When Pd (#225) (stretched along [110], otherwise unconstrained) is calculated with r2SCAN (remark: a lower, probably false magnetic state was set aside; run without spin, though a magnetic state lies lower at the highest stress), the strain perpendicular to both the pulling direction and [001] at 12.5% axial extension is 2.2 %.

When the 24 Zn atoms in a-InGaZnO₄ model prepared by cooling at 270 K/ps (melt-quench model no. 6, without defects) is calculated with r2SCAN (remark: not checked against measurements; a learned potential made the glass), the standard deviation of per-atom Zn 1s binding-energy shifts in the initial-state approximation is 0.32 eV, the minimum minus mean Zn 1s binding energy in the initial-state approximation is -0.74 eV and the max. initial-state Zn 1s BE shift (vs. the mean of these Zn atoms) is 0.70 eV.

We ran r2SCAN on substitutional F on the O site in amorphous Ga-Zn-O (Ga:Zn = 1:2) (total charge +1, fluoride configuration, first shell of F: 3 Zn at 2.06, 2.06 and 2.10 Å) (remark: a learned potential made the glass) and found that its highest harmonic wavenumber of the defect with the host atoms frozen is 330 1/cm and its Bader charge of that F is -0.79 e.

When the reaction CH3CCH2* → CH2CCH2* + H* on Al/Rh-terminated RhAl(110) is calculated with rev-vdW-DF2, the breaking C-H bond distance at the TS is 1.61 Å, the magnitude of the imaginary frequency at the transition state in the rigid-slab approximation is 769 1/cm, the transition-state net Bader charge of the adsorbate is -0.87 e and the ZPE correction to Ea,fwd is -0.13 eV.

We ran ωB97M-V/SMD//B3LYP-D4 on the HF-assisted Si-O hydrolysis step in aqueous etching of SiO₂ (modeled by the SiF₃-OSi(OH)₃ cluster) (3 additional explicit water molecules, 1 M etchant, associative mechanism) (remark: this method missed its lab check) and found that its ΔG‡(25 °C, largest rise from reactants or any earlier minimum, incl. off-path) is 53.6 kJ/mol, its per-bond log10 TST rate (rate in s⁻¹) for 1 M etchant at T = 25 °C is 3.4 and its dilute-limit log k at 25 °C (k = second-order Eyring rate constant per bond in M⁻¹ s⁻¹) is 6.4.

When the fcc Ir(111) / 4 atomic planes of fcc Rh(111) / fcc Ir(111) junction (listed from the bottom up, strained by up to 0.8%, close-packed rows parallel, the two leads aligned) is calculated with RPBE (remark: the same calculation in r2SCAN missed its lab check; an idealized interface), the Dupré work of adhesion of the Rh/upper Ir interface is 3.98 J/m2.

We ran r2SCAN+rVV10 on Si_Hf–V_O pair at the 180° (010) DW in polar o-phase Hf₀.₅Zr₀.₅O₂ (Pca2_1) (wall propagation by O passage through the cation plane, tetragonal mode flipped with zero polar-layer shift (local Pbca stacking), (001)-layered cations, total defect charge 0, sites (0, 0, 0) and (0.25, -0.25, 0.25) of the nonpolar prototype cell, 3-fold O site, areal pair density 1/(53 Å²)) (remark: not checked against measurements; the defect partly reverses its neighbours; a lower path may be missing; an upper bound) and found that its domain-wall step barrier through the defect, easier direction is 0.396 eV, its migration barrier for the domain-wall step through the defect, harder direction is 0.937 eV, its overall DW propagation barrier across the defect site (easier direction) is 1.668 eV and its overall migration barrier of the domain wall past the defect in the harder direction is 1.669 eV.

When the reaction O-Hf(MeCp)2(OMe)* + NH3 → O-Hf(MeCp)2(NH2)* + MeOH (co-reactant's ligand exchange; following O-H* + Hf(MeCp)2Me(OMe) → O-Hf(MeCp)2(OMe)* + CH4; the grafted Hf is bonded to one O of the surface) on α-cristobalite SiO2(101) with 4.9 single silanols per nm² (1.63 nm² cell) is calculated with rev-vdW-DF2//r2SCAN+rVV10 (remark: not checked against measurements), the adsorption energy before reaction (negative if bound) is -0.50 eV, the energy change on going from the separated reactants to the separated products is 0.73 eV, the E(separated products, best site found) − E(separated reactants) is 0.66 eV, the E(adsorbed products) − E(separated reactants), before desorption is 0.15 eV and the desorption energy of the gaseous product is 0.58 eV.

When an ordered monolayer of the phosphonic acid C8H19O3P (R-PO(OH)2 → RPO3H* + ½ H2, R = octyl) on clean Ta(110) single-crystal surface (Γ = 5.21 molecules nm⁻², 2/cell) is calculated with rev-vdW-DF2 (remark: this kind of calculation missed its lab check; such tilts were far too large), the avg. tail tilt vs. surface normal is 24 degrees.

When the initial uptake of (ethylcyclopentadienyl)(pyrrolyl)ruthenium with no inhibitor on bare Co(0001) versus amorphous SiO2 with 4.1 OH per nm² (precursor at 10 Pa) is calculated with transition-state theory on rev-vdW-DF2//r2SCAN+rVV10 (no better than guessing on published processes) (remark: this method missed its lab check on sticking probabilities; first steps on ideal surfaces, not a film's selectivity; one patch of a glass that a learned potential made; the limits are for a further step that takes 1 s or no time; the slab has a lower form; this approach missed its lab check on selectivity; uptake on Co(0001) may be too high; uptake on SiO2 is rough), the lower bound on log10(r_uptake on Co(0001) / r_uptake on SiO₂) at 150 °C is 0.0 and the upper limit of the common logarithm of the uptake rate on Co(0001) divided by that on SiO₂, 150 °C is 6.9.

When the reaction [C4H9S]* + MoO2Cl2 → Cl* + [C4H9S]MoO2Cl at a full inhibitor layer of butanethiol (bound by BuSH → C4H9S* + ½ H2; 6.1 per nm²) on clean (111) facet of Cu (1.48 nm² surface unit cell) is calculated with rev-vdW-DF2//r2SCAN+rVV10 (remark: not checked against measurements), the ΔEr for non-interacting reactants going to non-interacting products is 0.65 eV.

We ran r2SCAN+rVV10//rev-vdW-DF2 on the reaction Ir(acac)(CO)2(g) + 3 HCOOH(g) → Ir(s) + 10 CO(g) + 13/2 H2(g) (acac: acetylacetonate) (remark: this method missed its lab check, putting depositions too far uphill) and found that its reaction energy from total electronic energies is 12.94 eV, its free energy of reaction, ΔGr, at 200 °C and a partial pressure of 1 bar for each gas is 2.74 eV, its free energy of reaction, ΔGr, at 300 °C and a partial pressure of 1 bar for each gas is 1.00 eV and its free energy of reaction, ΔGr, at 400 °C and a partial pressure of 1 bar for each gas is -0.74 eV.